DFT results

- Zr3RhGa3Ge2 (#189): r2SCAN average partial charge on zirconium by Bader partitioning 1.43 e, average partial charge on rhodium by Bader partitioning -1.30 e, average partial charge on gallium by Bader partitioning -0.04 e, average partial charge on germanium by Bader partitioning -1.43 e
- Ag2HfI8 (#12): r²SCAN+rVV10 average partial charge on silver by Bader partitioning 0.33 e, average partial charge on hafnium by Bader partitioning 2.09 e, average partial charge on iodine by Bader partitioning -0.34 e
- K6O(SO4)2 (#225): r2SCAN average partial charge on potassium by Bader partitioning 0.85 e, average partial charge on sulfur by Bader partitioning 4.05 e, average partial charge on oxygen by Bader partitioning -1.46 e
- ordered CaAg2In0.5Ga1.5 (#115): r2SCAN average partial charge on calcium by Bader partitioning 1.44 e, average partial charge on silver by Bader partitioning -0.67 e, average partial charge on indium by Bader partitioning 0.12 e, average partial charge on gallium by Bader partitioning -0.11 e
- La2Zn2Al (#12): r2SCAN average partial charge on lanthanum by Bader partitioning 1.19 e, average partial charge on zinc by Bader partitioning -1.08 e, average partial charge on aluminum by Bader partitioning -0.21 e
- CsPb3Cl7 (#12): r²SCAN+rVV10 average partial charge on cesium by Bader partitioning 0.87 e, average partial charge on lead by Bader partitioning 1.34 e, average partial charge on chlorine by Bader partitioning -0.70 e
- AcWO4F (#12): r2SCAN average partial charge on actinium by Bader partitioning 2.46 e, average partial charge on tungsten by Bader partitioning 2.96 e, average partial charge on oxygen by Bader partitioning -1.15 e, average partial charge on fluorine by Bader partitioning -0.82 e
- PbGaCl3 (C2/m): r²SCAN+rVV10 average partial charge on lead by Bader partitioning 1.34 e, average partial charge on gallium by Bader partitioning 0.74 e, average partial charge on chlorine by Bader partitioning -0.70 e
- Ba2MgPt3Ge4 (P-4m2): r2SCAN average partial charge on barium by Bader partitioning 1.26 e, average partial charge on magnesium by Bader partitioning 1.53 e, average partial charge on platinum by Bader partitioning -1.12 e, average partial charge on germanium by Bader partitioning -0.17 e
- BaCaCuSi3 (#69): r2SCAN average partial charge on barium by Bader partitioning 1.19 e, average partial charge on calcium by Bader partitioning 1.44 e, average partial charge on copper by Bader partitioning -0.52 e, average partial charge on silicon by Bader partitioning -0.70 e
- Ni2Pt3Ge (#65): r2SCAN average partial charge on nickel by Bader partitioning 0.39 e, average partial charge on platinum by Bader partitioning -0.49 e, average partial charge on germanium by Bader partitioning 0.70 e
- Zn2Ti2SnO7 (#63): r2SCAN average partial charge on zinc by Bader partitioning 1.34 e, average partial charge on titanium by Bader partitioning 2.22 e, average partial charge on tin by Bader partitioning 1.52 e, average partial charge on oxygen by Bader partitioning -1.24 e
- Ta3As (#82): r2SCAN average partial charge on tantalum by Bader partitioning 0.53 e, average partial charge on arsenic by Bader partitioning -1.58 e
- TlBa2CuO5 (P4/mmm): r2SCAN average partial charge on thallium by Bader partitioning 1.42 e, average partial charge on barium by Bader partitioning 1.57 e, average partial charge on copper by Bader partitioning 1.21 e, average partial charge on oxygen by Bader partitioning -1.15 e
- Sc2TiO5 (Cmcm): r2SCAN average partial charge on scandium by Bader partitioning 2.10 e, average partial charge on titanium by Bader partitioning 2.35 e, average partial charge on oxygen by Bader partitioning -1.31 e
- Sr2NiGe3 (#25): r2SCAN average partial charge on strontium by Bader partitioning 1.38 e, average partial charge on nickel by Bader partitioning -0.59 e, average partial charge on germanium by Bader partitioning -0.73 e